First-principles data

Formula & Space group & System & Method & Result \\
\hline
Te$_8$S & #5 & temperature: 600, bands: hse06, carriers: holes, doping: 19 & phonons at Γ and the response to a field (r2SCAN) & static permittivity entered in the AMSET transport calculation 21.8; effective POP energy 12 meV \\
IrZnAs & C2/m & - & r²SCAN & formation energy -0.2 eV atom⁻¹ \\